Calculated properties

formula  space group  method  BSE energy of the first d-d exciton [eV]
BiCrO3  Pnma  the spin-polarised Bethe-Salpeter equation (on G0W0's levels from HSE06)  2.13
NiO6Sr2Te  I4/m, No. 87  the spin-polarised Bethe-Salpeter equation (on G0W0's levels from HSE06)  0.41
NiNb2O6 (nickel(II) niobate)  C2/c, No. 15  the spin-polarised Bethe-Salpeter equation (on G0W0's levels from HSE06)  0.62
CoAl2O4  Fd-3m  the spin-polarised Bethe-Salpeter equation (on G0W0's levels from HSE06)  0.01
double perovskite barium nickel tungstate  -  the spin-polarised Bethe-Salpeter equation (on G0W0's levels from HSE06)  1.14
CaVSi2O6  C2/c  the spin-polarised Bethe-Salpeter equation (on G0W0's levels from HSE06)  1.17
CrMg2O4  Fd-3m, No. 227  the spin-polarised Bethe-Salpeter equation (on G0W0's levels from HSE06)  1.15